PBEsol predicts that Ag1 Cl6 Cu1 (space group R-3, rhombohedral) (P = 3 GPa) has a reflectance at 589 nm of 53.54 %, a refractive index at 589 nm of 1.324, an extinction coefficient at 589 nm of 2.449, a refractive index at 193 nm of 2.035 and an extinction coefficient at 193 nm of 0.329. r2SCAN+D3(BJ) predicts that C1 Cl1 N1 (space group R3m, rhombohedral) has a hole mass (harmonic mean over directions) of 1.812 m_e. HSE03 predicts that Al3 Co1 Ni2 (space group P3m1, trigonal) has a volume of 13 Å³/atom. RS-DDH predicts that Pb2TiO4 (space group I4/mmm) has a theoretical band gap of 2.3 eV. r²SCAN predicts that NaInAs (space group C2/m) has a theoretical band gap of 0.5 eV. r²SCAN gives Ni2GeS4 (space group Fd-3m) a volume of 17 Å³/atom. HSE06 gives I4 In1 Na2 Tl1 (space group Imma, orthorhombic) a theoretical smallest direct gap of 3.355 eV and a hole mass (harmonic mean over directions) of 1.321 m_e. BEEF-vdW predicts that Au5 Cr1 (space group C2/m, monoclinic) (ε_[001] = -1%, uniaxial) has a density of states within about 0.4 eV of the Fermi level of 0.388 states/eV per atom and a largest spin moment on one atom of 3.688 μB. r²SCAN gives Cs2PbZn2S4 (space group C2/m) a lattice constant a of 15.95 Å, a lattice constant b of 4.097 Å, a lattice constant c of 8.166 Å, a density of 4.843 g/cm³, a mean distance to the nearest neighbour of 2.660 Å and a β of the conventional cell of 109.9 °. PBEsol gives Bi1 Cs2 I6 In1 (space group R3, rhombohedral) (strained +2.25% in shear between [1-100] and [0001]) (remark: doubtful: the cells may differ in a second way, such as a distortion that only some of them made, so their differences needn't come from the stated change) a hole mass (harmonic mean over directions) of 0.063 m_e, an energy relative to the unstrained cell of -1.167 meV/atom and a shear stress of -0.050 GPa. PBEsol+D3 gives Al1 Ga1 In2 N4 (space group Imm2, orthorhombic) ((001) biaxial strain, ε = +1%) a mean electron effective mass of 0.13 m_e. AM05+SOC gives FePtAl (space group P63/mmc) a density of states within about 0.2 eV of the Fermi level of 0.939 states/eV per atom, a largest spin moment on one atom of 2.660 μB and a largest orbital moment on one atom, in size of 0.072 μB. r2SCAN+rVV10 predicts that SnSiTe3 (space group P-31m) (-1.5% biaxial strain in the (0001) plane) has a density of states within about 0.2 eV of the Fermi level of 0.357 states/eV per atom, an energy relative to the unstrained cell of 3.348 meV/atom and a mean in-plane stress, positive in tension of -1.198 GPa. MACE-MPA-0 (machine-learned potential) predicts that Co1 Mo5 Pd3 Pt1 (space group Pmm2, orthorhombic) has a shear modulus (Hill average) of 106.3 GPa, a Young's modulus (Hill average) of 277.8 GPa, a Poisson's ratio (Hill average) of 0.306, a longitudinal speed of sound in a polycrystal of 5.694 km/s, a transverse speed of sound in a polycrystal of 3.008 km/s and an elastic Debye temperature of 407.0 K. AM05 gives Au2 La1 Li2 (space group I4/mmm, tetragonal) a volume of 20 Å³/atom. HSE06 predicts that Ga1 Ni6 Ti1 (space group P4/mmm, tetragonal) (strained +3.6% in shear between [100] and [001]) has a theoretical band gap of 0.0 eV. HSE06 gives Co8 P8 Se3 Te5 (space group P1, triclinic) ((001) biaxial strain, ε = -1%) a theoretical smallest direct gap of 1.368 eV and a hole mass (harmonic mean over directions) of 0.374 m_e. PBEsol gives Cs3TaS4 (space group I-42m) a hole mass (harmonic mean over directions) of 1.997 m_e. PBEsol predicts that Cu3 Mo1 Ti4 (space group P4/mmm, tetragonal) (ε_[100] = -0.8%, uniaxial) has a net magnetic moment of 0.2 μB/atom. PET-OMat-S (machine-learned potential) gives Mo2 Pt2 W1 (space group I4mm, tetragonal) (remark: without LO-TO splitting) a highest zone-center phonon frequency of 235 cm-1. r²SCAN gives an ultrathin sheet of Cl3 Ti1 (+4% uniaxial strain along the shortest lattice vector, other dimensions fixed) an ionization energy of 5.7 eV. r²SCAN predicts that Pt1 Si2 (space group Pnnm, orthorhombic) (fixed PtGe2 cell) has a mean distance to the nearest neighbour of 2.481 Å and a mean distance from the Si site to its 4 nearest neighbours of 2.519 Å. PBEsol+DMFT predicts that Ag8 Cu2 Mn1 (space group C2/m, monoclinic) has a largest lasting moment of a d shell in the paramagnet of 3.868 μB and a largest instantaneous moment of a d shell of 3.935 μB. PBEsol gives As2 Cd1 K4 (space group R-3m, rhombohedral) an elastic Debye temperature of 170.3 K. PBEsol gives FeCoPd6 (space group P4/mmm) (-0.75% biaxial strain in the (001) plane) an energy relative to the unstrained cell of 0.989 meV/atom and a mean in-plane stress, positive in tension of -1.636 GPa. PET-OMAD-S (machine-learned potential) gives Sr2Ir (space group I4/mcm) a bulk modulus of 44 GPa. PBEsol predicts that Mo1 Na3 O4 (space group I-42m, tetragonal) (fixed Na3CrO4 cell) has a largest spin moment on one atom of 0.601 μB. r²SCAN predicts that coesite (SiO2) (space group C2/c, monoclinic) ((010) biaxial strain, ε = +1.6%) has a mean electron effective mass of 0.47 m_e. In experiments on SiO2 (amorphous), the electron mass is 0.5 m_e (film, tunnelling effective mass, thermally grown thin oxide, Fowler-Nordheim tunnelling). LDA predicts that Ag3 Cu3 La2 Sr1 (space group P-62m, hexagonal) (ε_[11-20] = +1.6%, uniaxial) has a density of states within about 0.2 eV of the Fermi level of 0.670 states/eV per atom. PET-OMat-S (machine-learned potential) predicts that Ge1 Hf3 Si2 Ta3 (space group P-62m, hexagonal) (remark: without LO-TO splitting) has a highest zone-center phonon frequency of 333 cm-1. PET-OMat-S (machine-learned potential) gives Fe4 Ti1 Zn1 (space group F-43m, cubic) (+1.6% (110) biaxial strain, out-of-plane dimension fixed) an energy relative to the unstrained cell of 6.720 meV/atom and a mean in-plane stress, positive in tension of 5.199 GPa. r²SCAN gives Hg2 S5 Sn1 Zn2 (space group C2221, orthorhombic) (remark: doubtful) a hole mass (harmonic mean over directions) of 0.915 m_e.